Computed values

RPBE + Boltzmann transport with electron-phonon scattering gives LiRhAl₂ in Fm3̄m, #225 (remark: the same calculation in r2SCAN missed its lab check) an electron-phonon resistivity ρe-ph at T = 295 K of 9.25 uOhm cm and an electron mean free path λ at 295 K, from the ρλ product and the phonon-limited resistivity of 9.27 nm.

RPBE + Boltzmann transport gives D022 niobium trialuminide in I4/mmm, #139 (D022 structure) (remark: the same calculation in r2SCAN missed its lab check) a ρa(295 K), phonon-limited of 27.5 uOhm cm, a phonon-limited electrical resistivity along c at 295 K of 22.5 uOhm cm and an average electrical resistivity over crystal directions at 295 K, phonon scattering only of 25.6 uOhm cm.

r2SCAN + Boltzmann transport gives SrAg₂Ge₂ in I4/mmm, #139 (remark: this method missed its lab check) a ρa(295 K), phonon-limited of 15.8 uOhm cm, a phonon-limited electrical resistivity along c at 295 K of 9.15 uOhm cm and an average electrical resistivity over crystal directions at 295 K, phonon scattering only of 12.7 uOhm cm.

r2SCAN + Boltzmann transport with electron-phonon scattering gives RhHg2 in P4/mmm (remark: this method missed its lab check) a ρa(295 K), phonon-limited of 4.21 uOhm cm, a phonon-limited electrical resistivity along c at 295 K of 7.30 uOhm cm, a phonon-limited resistivity 3/Tr(σ) at 295 K of 4.90 uOhm cm and an electron mean free path λ at 295 K, from the ρλ product and the phonon-limited resistivity of 31.4 nm.

r2SCAN + Boltzmann transport with electron-phonon scattering predicts that rock-salt NbC in Fm-3m (remark: this method missed its lab check) has an electron-phonon resistivity ρe-ph at T = 295 K of 24.5 uOhm cm and an electron mean free path λ at 295 K, from the ρλ product and the phonon-limited resistivity of 2.93 nm.

PBEsol + Boltzmann transport with electron-phonon scattering predicts that B2 LuMg (remark: the same calculation in r2SCAN missed its lab check) has an electron-phonon resistivity ρe-ph at T = 295 K of 25.4 uOhm cm and an electron mean free path λ at 295 K, from the ρλ product and the phonon-limited resistivity of 4.06 nm.

PBEsol + Boltzmann transport gives C15 TiCr₂ (remark: the same calculation in r2SCAN missed its lab check) an electron-phonon resistivity ρe-ph at T = 295 K of 14.6 uOhm cm, an electron-phonon resistivity ρe-ph at T = 373 K of 19.4 uOhm cm and an electron-phonon resistivity ρe-ph at T = 673 K of 37.5 uOhm cm.

PBEsol + Boltzmann transport with electron-phonon scattering gives CrB-type scandium monosilicide (axes c < a < b) (remark: the same calculation in r2SCAN missed its lab check) a ρa(295 K), phonon-limited of 44.0 uOhm cm, a phonon-limited electrical resistivity along b at 295 K of 28.1 uOhm cm, a phonon-limited electrical resistivity along c at 295 K of 8.43 uOhm cm, a phonon-limited resistivity 3/Tr(σ) at 295 K of 17.0 uOhm cm and an electron mean free path λ at 295 K, from the ρλ product and the phonon-limited resistivity of 9.03 nm.